Simulation summary

gas-phase reaction HfCp2Cl2 + HOSiH2OSiH2OH → Hf(OSiH2OSiH2OH)CpCl2 + CpH, second reactant: a molecular model of a pair of neighbouring silanols; surface modeled: silica | r2SCAN-D4//ωB97X-D3(BJ) (remark: not checked against measurements; a proton relay through the neighboring OH wasn't searched, and can be far lower) | activation enthalpy ΔH‡ at 298 K for the singlet pathway from isolated reactants: 21.6 kJ/mol
protonolysis reaction WO2Cl2(g) + CH3OH(g) → WO2(CH3O)Cl(g) + HCl(g) | CCSD(T)//ωB97X-D3(BJ) (remark: the same calculation in ωB97M-V missed its lab check on activation energies; its basis overbinds saddles with such heavy atoms, so the barrier is probably too low) | activation enthalpy ΔH‡ at 298 K for the singlet pathway from isolated reactants: 15.6 kJ/mol
gas-phase reaction NiHBr → Ni + HBr | ωB97M-V//PBE0-D3(BJ) (remark: not checked against measurements; the saddle lies below the separated products; the program warned about an electronic state) | ΔH‡ (298 K), one step: 178.1 kJ/mol | activation Gibbs energy ΔG‡ at 298 K and 1 bar for a single step: 178 kJ/mol | activation Gibbs energy ΔG‡ at 500 K and 1 bar for a single step: 178 kJ/mol | activation Gibbs energy ΔG‡ at 700 K and 1 bar for a single step: 179 kJ/mol
gas-phase reaction GeMe4 + H2S → GeMe3(SH) + CH4 | ωB97M(2)//PBE0-D3(BJ) (remark: not checked against measurements; the barrier from the reactants' complex may be much higher) | enthalpy of activation at 298 K (one step, relative to separated reactants): 212.0 kJ/mol
gas-phase reaction Rh(C5Me5)(cod) + H2 → RhH(cod) + C5Me5H, cod: 1,5-cyclooctadiene | ωB97M(2)//PBE0-D3(BJ) (remark: not checked against measurements; the saddle lies below the separated products; oxidative addition wasn't searched) | enthalpy of activation at 298 K (one step, relative to separated reactants): 193.8 kJ/mol
gas-phase silylation Nb((CH3)3CN)(N(CH3)2)3 + SiH4 → Nb((CH3)3CN)(N(CH3)2)2(SiH3) + HN(CH3)2 | PBE0-D3(BJ)//ωB97X-D3(BJ) (remark: not checked against measurements) | activation enthalpy ΔH‡ at 298 K for the singlet pathway from isolated reactants: 94.2 kJ/mol
protonolysis reaction HfCl4(g) + HCOOH(g) → Hf(HCOO)Cl3(g) + HCl(g) | PW6B95-D3(BJ)//ωB97X-D3(BJ) (remark: the same calculation in ωB97M-V missed its lab check on activation energies) | activation enthalpy ΔH‡ at 298 K for the singlet pathway from isolated reactants: 7.7 kJ/mol
gas-phase reaction MoOF4 + SiH4 → Mo(O)HF3 + SiH3F | r2SCAN-D4//PBE0-D3(BJ) (remark: not checked against measurements) | enthalpy of activation at 298 K (one step, relative to separated reactants): 86.7 kJ/mol
the gas-phase reaction VCp2 + NH3 → VCp(NH2) + CpH | r2SCAN-D4//PBE0-D3(BJ) (remark: not checked against measurements; the saddle lies below the separated products; the barrier from the reactants' complex may be much higher) | enthalpy of activation at 298 K (one step, relative to separated reactants): 134.7 kJ/mol
oxidative addition [Ir(Me-amd)(CO)2] + NH3 → [IrH(Me-amd)(NH2)(CO)2] in the gas phase, Me-amd: N,N'-dimethylacetamidinate | PW6B95-D3(BJ)//ωB97X-D3(BJ) (remark: the same calculation in ωB97M-V missed its lab check on activation energies) | activation enthalpy ΔH‡ at 298 K for the singlet pathway from isolated reactants: 155.4 kJ/mol
gas-phase reaction VCp2 + H2O → VCp(OH) + CpH | r2SCAN-D4//PBE0-D3(BJ) (remark: not checked against measurements; the saddle lies below the separated products; the barrier from the reactants' complex may be much higher) | enthalpy of activation at 298 K (one step, relative to separated reactants): 88.0 kJ/mol
gas-phase reaction Ti(MeCp)(OtBu)3 → Ti(MeCp)(OH)(OtBu)2 + Me2C=CH2 | ωB97M(2)//PBE0-D3(BJ) (remark: not checked against measurements) | ΔH‡ (298 K), one step: 226.4 kJ/mol
gas-phase reaction Hf(OMe)4 + H2O → Hf(OH)(OMe)3 + MeOH | PBE0-D3(BJ) (remark: not checked against measurements; the saddle lies below the separated products; the reactants first form a complex; the barrier from the reactants' complex may be much higher) | enthalpy of activation at 298 K (one step, relative to separated reactants): -11.1 kJ/mol | entropy of activation at 298 K and 1 bar (elementary step, from separated reactants): -140 J/(mol K)
protonolysis reaction SiH3N(CH3)2(g) + HCOOH(g) → SiH3OCHO(g) + HN(CH3)2(g) | CCSD(T)//ωB97X-D3(BJ) (remark: the same calculation in ωB97M-V missed its lab check on activation energies) | activation enthalpy ΔH‡ at 298 K for the singlet pathway from isolated reactants: -27.1 kJ/mol
gas-phase reaction Ir(C5Me5)(CO)2 + H2 → IrH(CO)2 + C5Me5H | PBE0-D3(BJ) (remark: not checked against measurements; the saddle lies below the separated products; oxidative addition wasn't searched) | enthalpy of activation at 298 K (one step, relative to separated reactants): 145.3 kJ/mol | entropy of activation at 298 K and 1 bar (elementary step, from separated reactants): -107 J/(mol K)
gas-phase reaction ZnBr2 + H2O → ZnBr(OH) + HBr | PBE0-D3(BJ)//ωB97M-V (remark: not checked against measurements; the saddle lies below the separated products; the barrier from the reactants' complex may be much higher) | enthalpy of activation at 298 K (one step, relative to separated reactants): 70.5 kJ/mol
gas-phase oxidative addition Ru(chd)(CO)2 + H2O → RuH(chd)(OH)(CO)2, chd: 1,3-cyclohexadiene | PBE0-D3(BJ)//ωB97X-D3(BJ) (remark: the same calculation in ωB97M-V missed its lab check on activation energies; part of the path wasn't followed, so the barrier may be higher) | activation enthalpy ΔH‡ at 298 K for the singlet pathway from isolated reactants: 103.1 kJ/mol
gas-phase reaction SiH2I2 + NH3 → SiH2I(NH2) + HI | ωB97M(2)//PBE0-D3(BJ) (remark: not checked against measurements; the barrier from the reactants' complex may be much higher) | enthalpy of activation at 298 K (one step, relative to separated reactants): 17.1 kJ/mol
the gas-phase reaction Sc(acac)3 → Sc(acac)2(CH3) + CH3C(O)CHCO, acac: acetylacetonate | optB88-vdW//ωB97M-V (remark: the same calculation in ωB97M-V missed its lab check on main-group barriers; the saddle lies below the separated products; a bond opens before this saddle, over an unknown barrier) | enthalpy of activation at 298 K for a single step: 283.0 kJ/mol
gas-phase reaction WOF4 + SiH4 → W(O)HF3 + SiH3F | PBE0-D3(BJ) (remark: not checked against measurements) | enthalpy of activation at 298 K (one step, relative to separated reactants): 96.3 kJ/mol | entropy of activation at 298 K and 1 bar (elementary step, from separated reactants): -136 J/(mol K)
the gas-phase reaction AlH2Cp → AlH + CpH | CCSD(T)//PBE0-D3(BJ) (remark: the same calculation in ωB97M-V missed its lab check on main-group barriers; a bond opens before this saddle, over an unknown barrier) | enthalpy of activation at 298 K for a single step: 209.4 kJ/mol
gas-phase abstraction Rh(acac)(cod) + H → Rh(CH3C(O)CHC(CH2)O)(cod) + H2, acac: acetylacetonate, cod: 1,5-cyclooctadiene | PW6B95-D3(BJ)//ωB97X-D3(BJ) (remark: the same calculation in ωB97M-V missed its lab check on activation energies) | enthalpic barrier at 298 K from infinitely separated reactants along the doublet reaction path: 18.3 kJ/mol
silyl-transfer reaction WCl5 + SiH2Cl2 → W(SiHCl2)Cl4 + HCl in the gas phase | r2SCAN-D4//ωB97X-D3(BJ) (remark: not checked against measurements; strong spin-orbit coupling is left out) | enthalpic barrier at 298 K from infinitely separated reactants along the doublet reaction path: 108.8 kJ/mol
gas-phase reaction YH3 + H2O → YH2(OH) + H2 | ωB97M(2)//PBE0-D3(BJ) (remark: not checked against measurements; the reactants first form a complex; the barrier from the reactants' complex may be much higher) | enthalpy of activation at 298 K (one step, relative to separated reactants): -110.4 kJ/mol